Simulation summary

When Cs₂KAlH₆ [Fm3̄m, No. 225] is calculated with TASK, the conduction-band effective mass is 0.47 mₑ.